First-principles data

Ti2NbAl [Cmcm], (010) surface by DFT (r2SCAN) => surface energy 2.2 J m-2
2H-tin disulfide(0001) surface [No. 164] by r2SCAN+rVV10 => surface energy 0.1 J m-2
Ni4Pb3Sn(001) surface [No. 59], spin polarization neglected by DFT (r2SCAN) => surface energy 0.9 J m-2
Ti5VRh6 [P4/mmm], (103) surface by DFT (r2SCAN) => surface energy 2.1 J m-2
Cu2Au5Al(201) surface [No. 55] by DFT (r2SCAN) => surface energy 1.0 J m-2
Nb3B2(211) surface [No. 127] by DFT-PBEsol => surface energy 3.3 J m-2
Hf3CuGa3 [C2/m], (20-1) surface by DFT (r2SCAN) => surface energy 1.7 J m-2
Tm6CoBi2(21-30) surface [No. 189] by DFT (r2SCAN) => surface energy 1.0 J m-2
sodium tetrachloroindate(120) surface [No. 60] by r2SCAN+rVV10 => surface energy 0.3 J m-2
Ru2SiB2 [Cmmm], (061) surface by DFT (r2SCAN) => surface energy 0.5 J m-2
LiPt7(110) surface [No. 225] by DFT (r2SCAN) => surface energy 1.9 J m-2
TlAg7Ga8O16(111) surface [No. 1] by DFT (r2SCAN) (remark: may be polar) => surface energy 0.9 J m-2
trinickel silicide(110) surface [No. 82], spin polarization neglected by DFT (r2SCAN) => surface energy 1.9 J m-2
Ag2GaAlO4 [P2/c], (12-1) surface by DFT (r2SCAN) => surface energy 0.9 J m-2
Tl2SnSe5(211) surface [No. 140] by r2SCAN+rVV10 => surface energy 0.4 J m-2
SbO(PO4) [No. 15], (11-2) surface by DFT (r2SCAN) => surface energy 1.1 J m-2